Simulation summary

Within HSE06 on r²SCAN geometries, an O atom (neighbours Ga at 1.86 Å (which has 5 O), Ga at 1.87 Å (3 O), Zn at 1.95 Å (5 O); 3.23 Å from the defect) at an O vacancy (charge 0; the missing O was bonded to 1 In, 2 Ga and 1 Zn; nearest metals Ga at 1.5 Å, Zn at 1.7 Å, Ga at 2.4 Å, In at 2.5 Å and In at 3.5 Å) in non-crystalline InGaZnO4 formed by cooling at 270 kelvin per picosecond (remark: such values missed their lab check; a learned potential made the glass; the sign means little, as η is near 1) is found to have a ¹⁷O quadrupolar coupling constant C_Q of 5.54 MHz and a quadrupolar asymmetry parameter η_Q of 0.88.
An O atom (bonded to 3 In and 1 Ga; 3.80 Å from the defect) at interstitial H (charge -1; as a hydroxyl; nearest metals Ga at 2.7 Å, Zn at 2.7 Å, In at 2.9 Å, In at 2.9 Å and In at 3.1 Å) in amorphous multicomponent oxide with In, Ga and Zn cations in a mole ratio of 2:2:1 was studied in LAK on r²SCAN geometries (remark: such values missed their lab check; a learned potential made the glass; metals trap two of the electrons, and in HSE06 such forms are almost never as stable as charge +1), where its ¹⁷O quadrupolar coupling constant C_Q equals 2.43 MHz.
An O atom (bonded to 1 In and 2 Ga; 3.49 Å from the defect) at an O vacancy holding two H (charge +2; as one H on metal and a hydroxyl; the missing O was bonded to 3 In and 1 Ga; nearest metals Ga at 1.8 Å, In at 2.3 Å, In at 2.3 Å, In at 2.3 Å and In at 3.5 Å) in amorphous multicomponent oxide with In, Ga and Zn cations in a mole ratio of 5:1:3 was studied in HSE06 on r²SCAN geometries (remark: such values missed their lab check; a learned potential made the glass), where its ¹⁷O quadrupolar coupling constant C_Q equals -4.98 MHz.
Within LAK on r²SCAN geometries, an O atom (bonded to 1 In and 2 Ga; 3.93 Å from the defect) at an O vacancy holding one H (charge +1; as H on metal; the missing O was bonded to 3 In and 1 Zn; nearest metals In at 1.9 Å, In at 2.2 Å, In at 2.3 Å, Ga at 3.5 Å and Zn at 3.5 Å) in amorphous multicomponent oxide with In, Ga and Zn cations in a mole ratio of 2:1:1 (remark: such values missed their lab check; a learned potential made the glass; includes a lasting rearrangement of the glass) is found to have a ¹⁷O quadrupolar coupling constant C_Q of 5.31 MHz.
An O atom (bonded to 3 Ga; 2.46 Å from the defect) at an O vacancy (charge +2; the missing O was bonded to 3 Ga; nearest metals Ga at 2.1 Å, Ga at 2.4 Å, Ga at 3.0 Å, Ga at 3.2 Å and Ga at 3.5 Å) in amorphous Ga2O3 was studied in HSE06 on r²SCAN geometries (remark: such values missed their lab check; a learned potential made the glass; the structure isn't a minimum in HSE06; includes a lasting rearrangement of the glass), where its ¹⁷O quadrupolar coupling constant C_Q equals 4.57 MHz.
Within LAK on r²SCAN geometries, an O atom (bonded to 1 Ga and 3 Zn; 2.94 Å from the defect) at interstitial H (charge -1; as H on metal; nearest metals Zn at 1.7 Å, Zn at 1.8 Å, Zn at 2.6 Å, Zn at 3.3 Å and Zn at 3.3 Å) in a-GaZnO (Ga:Zn = 1:5) (remark: such values missed their lab check; a learned potential made the glass; usually not the lowest form at this charge) is found to have a ¹⁷O quadrupolar coupling constant C_Q of -3.04 MHz.
An O atom (bonded to 3 In and 1 Zn at 2.10 to 2.38 Å) in amorphous In-Ga-Zn oxide (In:Ga:Zn = 3:1:2) (defect-free, quenched sample 4) was studied in DFT-r2SCAN (remark: such values missed their lab check; a learned potential made the glass), where its ¹⁷O quadrupolar coupling constant C_Q equals 3.43 MHz and its quadrupolar asymmetry parameter η_Q equals 0.54.
An O atom (bonded to 2 Ga and 1 Zn; to 3 Ga and 1 Zn without the defect; 2.08 Å from the defect) at an O vacancy holding two H (charge +2; as one H on metal and a hydroxyl; the missing O was bonded to 3 Ga; nearest metals Ga at 1.8 Å, Ga at 1.9 Å, Ga at 2.2 Å, Ga at 3.4 Å and Ga at 3.7 Å) in a-GaZnO (Ga:Zn = 5:1) was studied in LAK on r²SCAN geometries (remark: such values missed their lab check; a learned potential made the glass), where its ¹⁷O quadrupolar coupling constant C_Q equals 5.93 MHz.
An O atom (bonded to 1 In, 1 Ga and 1 Zn; 2.71 Å from the defect) at interstitial H (charge -1; as a hydroxyl; nearest metals Zn at 2.3 Å, Zn at 2.3 Å, Zn at 2.5 Å, In at 2.7 Å and In at 3.1 Å) in amorphous multicomponent oxide with In, Ga and Zn cations in a mole ratio of 4:2:3 was studied in DFT-r2SCAN (remark: such values missed their lab check; a learned potential made the glass; it may ionize in a larger cell; metals trap two of the electrons, and in HSE06 such forms are almost never as stable as charge +1), where its ¹⁷O quadrupolar coupling constant C_Q equals 4.71 MHz and its quadrupolar asymmetry parameter η_Q equals 0.48.
An O atom (bonded to 2 In and 1 Zn; 2.55 Å from the defect) at interstitial H (charge -1; as H on metal; nearest metals Zn at 1.7 Å, In at 1.9 Å, Zn at 2.3 Å, In at 2.7 Å and In at 3.3 Å) in amorphous multicomponent oxide with In, Ga and Zn cations in a mole ratio of 3:1:1 was studied in DFT-r2SCAN (remark: such values missed their lab check; a learned potential made the glass; usually not the lowest form at this charge; includes a lasting rearrangement of the glass), where its ¹⁷O quadrupolar coupling constant C_Q equals -3.01 MHz and its quadrupolar asymmetry parameter η_Q equals 0.33.
Within DFT-r2SCAN, an O atom (bonded to 1 Ga and 3 Zn; 3.28 Å from the defect) at an O vacancy (charge +2; the missing O was bonded to 1 Ga and 3 Zn; nearest metals Ga at 2.1 Å, Zn at 2.4 Å, Zn at 2.4 Å, Zn at 2.6 Å and Zn at 2.9 Å) in amorphous multicomponent oxide with In, Ga and Zn cations in a mole ratio of 1:3:6 (remark: such values missed their lab check; a learned potential made the glass; includes a lasting rearrangement of the glass) is found to have a ¹⁷O quadrupolar coupling constant C_Q of -4.20 MHz and a quadrupolar asymmetry parameter η_Q of 0.46.
Within HSE06 on r²SCAN geometries, an O atom (neighbours Ga at 1.93 Å (which has 4 O), Zn at 2.02 Å (3 O), Zn at 2.13 Å (4 O), In at 2.14 Å (5 O); 2.79 Å from the defect) at an O vacancy holding one H (charge +1; as H on metal; the missing O was bonded to 1 In, 1 Ga and 2 Zn; nearest metals Ga at 1.8 Å, Zn at 2.0 Å, Zn at 2.4 Å, In at 2.6 Å and Zn at 3.5 Å) in amorphous multicomponent oxide with In, Ga and Zn cations in a mole ratio of 2:1:3 (remark: such values missed their lab check; a learned potential made the glass) is found to have a ¹⁷O quadrupolar coupling constant C_Q of 4.57 MHz and a quadrupolar asymmetry parameter η_Q of 0.89.